DFT results

Formula & Space group & Case & Theory & Remark & Result \\
\hline
Cl2O2W & Pmc21, #26 & - & r2SCAN+D4 & - & average volume per atom 23.7 Å3/atom \\
STaTe & P21/m, #11 & (001) facet & RPBE & - & DFT (RPBE) adsorption energy for H* 0.61 eV; adsorption energy of OH calculated with the RPBE functional 1.08 eV; ΔE(*H) − ΔE(*OH) (GGA-RPBE) -0.47 eV \\
F4MgSn & C2, #5 & - & hybrid DFT (HSE06) & - & computed minimum vertical gap between the valence and conduction bands 4.49 eV; computed energy gap including spin-orbit interaction 4.42 eV \\
CaCoSi4O10 & P4/ncc & - & r2SCAN+U & - & computed energy band gap 3.40 eV \\
Pd2Si2Sr & I4/mmm, #139 & (102) facet & DFT (r2SCAN) & - & surface energy γ 1.01 J m⁻² \\
Co4GeMn4Si3 & Pm, #6 & - & DFT (r2SCAN) & - & average volume per atom 12.2 Å3/atom \\
LiMn3O6 & Cm & (201) surface & DFT (r2SCAN) & - & surface energy γ 0.53 J m⁻² \\
HfTa2B4 & Immm & (112) surface & DFT (r2SCAN) & - & vacuum work function 4.26 eV \\
B2CaMgO6Sr & Cm, #8 & (11-2) facet & DFT (r2SCAN) & - & surface energy γ 0.72 J m⁻² \\
BeCaO2 & P3121, #152 & (11-21) facet & DFT (r2SCAN) & - & surface energy γ 1.43 J m⁻² \\
Cu7V6O19 & P-1 & (01-1) surface & r2SCAN+U+rVV10 & - & surface energy γ 0.73 J m⁻² \\
AlPrZn & C2/m, #12 & (20-1) facet & DFT (r2SCAN) & - & vacuum work function 3.11 eV \\
SiCH4Br & Pbca & - & hybrid DFT (HSE06) & - & computed minimum vertical gap between the valence and conduction bands 6.19 eV; computed energy gap including spin-orbit interaction 6.13 eV; crystal density 1.64 g cm⁻³; E_compound − E_competing phases 88 meV per atom \\
La2OSe2 & P21/c & (100) surface & DFT (r2SCAN) & about 0.5 eV more on a face of like energy; a learned potential puts a cut that couldn't be used 0.08 J/m² lower & ionisation potential from a semi-local functional 5.04 eV; electron affinity (semilocal DFT) 2.55 eV \\
Cl4F2SnTl2 & C2/m, #12 & - & HSE06+D3 & - & average volume per atom 27.2 Å3/atom \\
GeO48Pb15Zr16 & Imm2, #44 & - & hybrid DFT (HSE06) & - & computed energy band gap 3.65 eV \\